{"compound": "bcc W(100) with a LaOBr(001) overlayer", "method": "r2SCAN+rVV10", "remark": "an idealized interface; this method failed its lab check", "clamped-ion inverse interface capacitance [m²/F]": -2.9, "clamped-ion equivalent oxide thickness change ΔEOT [Å]": -1.0}
{"compound": "Mo(110) with a CaZrO₃(100) overlayer", "method": "r2SCAN+rVV10", "remark": "an idealized interface; this method failed its lab check", "clamped-ion inverse interface capacitance [m²/F]": -2.5, "clamped-ion equivalent oxide thickness change ΔEOT [Å]": -0.9}
{"compound": "P63/mmc BN(0001) on monolayer GaSe", "method": "r2SCAN+rVV10", "remark": "an idealized interface; this method failed its lab check", "clamped-ion inverse interface capacitance [m²/F]": 8.7, "clamped-ion equivalent oxide thickness change ΔEOT [Å]": 3.0}
{"compound": "Ge(100) with an epitaxial SrHfO₃ overlayer, with 6 added O atoms", "method": "r2SCAN+rVV10", "remark": "an idealized interface; not checked against measurements", "clamped-ion inverse interface capacitance [m²/F]": 5.2, "clamped-ion equivalent oxide thickness change ΔEOT [Å]": 1.8}
{"compound": "Fe(100) with a CaZrO₃(010) overlayer", "method": "r2SCAN+rVV10", "remark": "an idealized interface; this method failed its lab check", "clamped-ion inverse interface capacitance [m²/F]": -2.4, "clamped-ion equivalent oxide thickness change ΔEOT [Å]": -0.8}
{"compound": "Au(111) with a La₂Hf₂O₇(110) overlayer", "method": "r2SCAN+rVV10", "remark": "an idealized interface; this method failed its lab check", "clamped-ion inverse interface capacitance [m²/F]": 6.4, "clamped-ion equivalent oxide thickness change ΔEOT [Å]": 2.2}
{"compound": "Rh(100) with a ZnGa₂O₄(100) overlayer", "method": "r2SCAN+rVV10", "remark": "carriers leaked into the film; an idealized interface; this method failed its lab check", "clamped-ion inverse interface capacitance [m²/F]": -0.9, "clamped-ion equivalent oxide thickness change ΔEOT [Å]": -0.3}
{"compound": "Cu(110) with a LaLuO₃(111) overlayer", "method": "r2SCAN+rVV10", "remark": "an idealized interface; this method failed its lab check", "clamped-ion inverse interface capacitance [m²/F]": 0.8, "clamped-ion equivalent oxide thickness change ΔEOT [Å]": 0.3}
{"compound": "IrO₂(100) with a cubic LaAlO₃(110) (distorted by relaxation) overlayer", "method": "r2SCAN+rVV10", "remark": "an idealized interface; this method failed its lab check", "clamped-ion inverse interface capacitance [m²/F]": 1.8, "clamped-ion equivalent oxide thickness change ΔEOT [Å]": 0.6}
{"compound": "IrO₂(100) with a trigonal Si₃N₄(10-10) overlayer, which rearranged", "method": "r2SCAN+rVV10", "remark": "carriers leaked into the film; an idealized interface; this method failed its lab check", "clamped-ion inverse interface capacitance [m²/F]": 0.0, "clamped-ion equivalent oxide thickness change ΔEOT [Å]": 0.0}
{"compound": "cubic TaN(100) with a ZrSiO₄(110) overlayer", "method": "r2SCAN+rVV10", "remark": "an idealized interface; this method failed its lab check", "clamped-ion inverse interface capacitance [m²/F]": -3.0, "clamped-ion equivalent oxide thickness change ΔEOT [Å]": -1.0}
{"compound": "R-3c Al2O3(0001) on Fm-3m Al(111)", "method": "r2SCAN+rVV10", "remark": "an idealized interface; this method failed its lab check", "clamped-ion inverse interface capacitance [m²/F]": 0.5, "clamped-ion equivalent oxide thickness change ΔEOT [Å]": 0.2}